Calculated properties

GGA-PBEsol predicts that Ag3Se4V (P-43m) has a reciprocal of the direction-averaged inverse hole effective mass of 0.566 m₀, a Voigt–Reuss–Hill shear modulus of 9.96 GPa, a VRH Young's modulus of 26.48 GPa, a C11 of 48.43 GPa and a C12 of 14.69 GPa.
mBJ gives BaCdCl2O2Pb (Cm) a reciprocal of the direction-averaged inverse hole effective mass of 2.646 m₀.
r²SCAN gives InLiPtTi (F-43m) a reciprocal of the direction-averaged inverse hole effective mass of 0.965 m₀.
r²SCAN gives Al2BAs2Sb (Imm2) a reciprocal of the direction-averaged inverse hole effective mass of 0.230 m₀.
GLLB-SC gives AsMgPPb (I2_12_12_1) a reciprocal of the direction-averaged inverse hole effective mass of 0.162 m₀.
HISS+SOC predicts that AsCaCdPSr (Cmc2_1) has a reciprocal of the direction-averaged inverse hole effective mass of 0.273 m₀.
TASK gives As7B4Ga3 (R3m) a reciprocal of the direction-averaged inverse hole effective mass of 0.209 m₀.
r²SCAN+SOC gives CdGe2MgP4 (I-4) a reciprocal of the direction-averaged inverse hole effective mass of 0.282 m₀.
LDA predicts that FrCsAt2 (P4/mmm) (remark: doubtful) has a reciprocal of the direction-averaged inverse hole effective mass of 0.834 m₀.
GGA-PBEsol gives La2S2HF (P-6m2) a reciprocal of the direction-averaged inverse hole effective mass of 1.037 m₀, a Voigt–Reuss–Hill shear modulus of 51.74 GPa, a VRH Young's modulus of 130.5 GPa, a C11 of 183.3 GPa, a C12 of 78.10 GPa and a C13 of 51.12 GPa.
GGA-PBEsol gives BaNaO6ScW (F-43m) (remark: doubtful) a reciprocal of the direction-averaged inverse hole effective mass of 1.549 m₀.
r²SCAN+D3(BJ) gives In2O6SnSr (R-3) (remark: doubtful) a reciprocal of the direction-averaged inverse hole effective mass of 2.429 m₀.
r²SCAN gives Cu2GeS2Se2Sr (C2) (remark: doubtful) a reciprocal of the direction-averaged inverse hole effective mass of 1.193 m₀.
r²SCAN gives Al3BNP3 (Cm) a reciprocal of the direction-averaged inverse hole effective mass of 0.362 m₀.
r²SCAN gives SrCaSn2N4 (P4mm) (remark: doubtful) a reciprocal of the direction-averaged inverse hole effective mass of 0.769 m₀.
r²SCAN predicts that CoO2Se2Sr2Zn (P3m1) (remark: not the ground state) has a reciprocal of the direction-averaged inverse hole effective mass of 0.511 m₀ and a maximum site-projected spin moment of 2.337 Bohr magnetons.
r²SCAN gives CsLi2P (R-3m) a reciprocal of the direction-averaged inverse hole effective mass of 0.509 m₀.
r²SCAN+D3(BJ)-ATM predicts that Cs2Na3LiF6 (C2) (remark: doubtful) has a reciprocal of the direction-averaged inverse hole effective mass of 2.216 m₀.
r²SCAN+D3(BJ) predicts that F2H4P2Sn (C2/m) has a reciprocal of the direction-averaged inverse hole effective mass of 0.466 m₀.
GGA-PBEsol gives Cu2PbSe2SiTe2 (C2) a reciprocal of the direction-averaged inverse hole effective mass of 0.755 m₀.
r²SCAN predicts that ScAlO3 (R-3) (remark: doubtful) has a reciprocal of the direction-averaged inverse hole effective mass of 2.027 m₀.
PBEsol+D3(BJ) gives B2BaMgO5 (C2) (remark: doubtful) a reciprocal of the direction-averaged inverse hole effective mass of 2.882 m₀.
GGA-PBEsol predicts that Pb4SSe4Zn (R3m) has a reciprocal of the direction-averaged inverse hole effective mass of 0.575 m₀.
GGA-PBEsol gives HfO6Pb2Ti (P4mm) a reciprocal of the direction-averaged inverse hole effective mass of 0.512 m₀.
GGA-PBEsol predicts that GaSScSe2TeZn (P1) (remark: doubtful) has a reciprocal of the direction-averaged inverse hole effective mass of 0.820 m₀.
WC predicts that LaNiSb (F-43m) has a reciprocal of the direction-averaged inverse hole effective mass of 0.270 m₀.
r²SCAN gives Mg4S3Se3Zn2 (P3m1) a reciprocal of the direction-averaged inverse hole effective mass of 0.622 m₀, a Voigt–Reuss–Hill shear modulus of 21.54 GPa, a VRH Young's modulus of 57.57 GPa, a C11 of 89.41 GPa and a C12 of 46.02 GPa.
TASK gives LaO4Rb2Y (P2/m) a reciprocal of the direction-averaged inverse hole effective mass of 1.185 m₀.
PBEsol+D3(BJ) gives BeCl3Cs (Cmc2_1) a reciprocal of the direction-averaged inverse hole effective mass of 2.273 m₀.
r²SCAN gives GaI4NaRb2 (P2/m) (remark: doubtful) a reciprocal of the direction-averaged inverse hole effective mass of 1.488 m₀.
r²SCAN predicts that Ca2AgCuAs2 (P-6m2) (remark: doubtful: the gap is so narrow that the bands may be inverted) has a reciprocal of the direction-averaged inverse hole effective mass of 0.069 m₀.
LDA gives S5SeSn3 (R3) a reciprocal of the direction-averaged inverse hole effective mass of 1.049 m₀.